First-principles data

crystal	system	method	remark	result
(101) surface of α-cristobalite SiO$_2$ with a single-silanol density of 4.9 nm⁻²	etch step (*O)3Si(CF3) + HF(g) → (*O)3SiF + CHF3(g) (HF replacing CF3), 1.63 nm² cell	RPBE//r2SCAN+rVV10	r2SCAN+rVV10 missed its lab check on barriers	activation barrier relative to the adsorbed reactants 2.45 eV; E(TS) − E(separated reactants) 2.04 eV; reverse barrier height measured from the adsorbed product state 3.94 eV
otherwise clean 2×1-reconstructed Si(001) under an in-plane strain of +1.5%	reaction BH2* → BH* + H* (decomposition of an adsorbed fragment; the group's H moves to a surface Si atom that is three or more bonds from its site, and its B atom bonds to a surface Si atom that is two bonds from its site) at the two atoms of one dimer (Si-BH2 and Si-H), 2.44 nm² cell	HSE06-D3(BJ)//r2SCAN+rVV10	r2SCAN+rVV10 missed its lab check on barriers; a bare dimer is flat rather than buckled in some state; a spin crossing wasn't calculated; on this stretched face a flat dimer may be lower; other bonds change too; the surface rearranged as it relaxed	activation barrier 1.98 eV; reverse activation barrier E$_a$(rev) 2.58 eV